| formula | space group | functional | remark | p-type pinning energy E_pin(p) − E_VBM [eV] | n-type Fermi-level limit below the conduction band edge [eV] |
|---|---|---|---|---|---|
| Sn₃Zn₃Cu₆Se₄S₈ | Cm, no. 8 | r2SCAN with HSE06 band edges | - | 0.07 | 0.39 |
| NbSe₂Cl₂ | P1̄, no. 2 | r2SCAN+rVV10 with HSE06 band edges | only lower bounds | -1.02 | 0.21 |
| xenotime YPO₄ | I4₁/amd, no. 141 | r2SCAN with HSE06 band edges | only lower bounds | 0.72 | 1.73 |
| CdMgTeSe | R3m, no. 160 | r2SCAN+rVV10 with HSE06 band edges | - | -0.39 | -0.14 |
| Cu2TiSe3 | C2/m | r2SCAN with HSE06 band edges | - | -0.08 | 0.28 |
| clinocervantite (SbO₂) | - | r2SCAN with HSE06 band edges | only lower bounds | 0.47 | 0.41 |
| ordered Ge₀.₁₂₅Si₀.₈₇₅ | P4̄3m, no. 215 | r2SCAN with HSE06 band edges | - | -1.45 | -1.45 |
| GaZn₂PN₄ | I4̄, no. 82 | r2SCAN with HSE06 band edges | - | 1.94 | 1.02 |
| HgAg₂GeS₄ | Pc, no. 7 | r2SCAN with HSE06 band edges | - | 0.38 | 0.24 |
| TiTlLi₃S₄ | P4̄3m, no. 215 | r2SCAN+rVV10 with HSE06 band edges | - | 1.27 | 0.82 |
| CaGeO₃ | P1̄, no. 2 | r2SCAN with HSE06 band edges | - | 1.62 | 0.61 |
| ordered Sr₀.₂₅Ca₀.₇₅Te | Cmmm, no. 65 | r2SCAN+rVV10 with HSE06 band edges | - | -0.51 | -1.10 |
| HgCu₂SiTe₂Se₂ | C2, no. 5 | r2SCAN+rVV10 with HSE06 band edges | - | -0.21 | 0.39 |
| CuBSeS | Cc, no. 9 | r2SCAN with HSE06 band edges | - | -0.90 | 1.72 |
| PdI₂O₆ | Pbca, no. 61 | r2SCAN+rVV10 with HSE06 band edges | - | 0.63 | 0.74 |
| ZnSeO₃ | Pnma, no. 62 | r2SCAN with HSE06 band edges | - | 0.99 | 2.47 |
| Al₂CuAgS₄ | I4̄2m, no. 121 | r2SCAN with HSE06 band edges | only lower bounds | -0.23 | 1.28 |
| AlSr₃As₃ | Cmce, no. 64 | r2SCAN+rVV10 with HSE06 band edges | - | -0.21 | -0.05 |
| arsenopyrite-type RhP2 | P21/c | r2SCAN with HSE06 band edges | - | -1.10 | -0.85 |
| RbPaS3 | Pm-3m | r2SCAN+rVV10 with HSE06 band edges | only lower bounds | -0.17 | -0.14 |
| tilasite (CaMgAsO₄F) | - | r2SCAN with HSE06 band edges | only lower bounds | 1.68 | 1.22 |
| rhombohedral GaLaO₃ | R3̄c, no. 167 | r2SCAN with HSE06 band edges | - | 1.13 | 1.25 |
| ScSbTe₃ | Pnma, no. 62 | r2SCAN+rVV10 with HSE06 band edges | - | -0.21 | 0.22 |
| Hf₂CuLaN₄ | Cmcm, no. 63 | r2SCAN with HSE06 band edges | - | -0.25 | 0.27 |